With PBEsol, we obtain for hexagonal Pd2ThH2 [P6/mmm] an electronic density of states near the Fermi level (within about 0.2 eV) of 0.440 states/eV per atom. Calculations on hexagonal MoHfN2 [P-6m2] with PBE yield an electronic density of states near the Fermi level (within about 0.2 eV) of 0.281 states/eV per atom and a ⟨vF⟩ of 2.322 10⁵ m/s.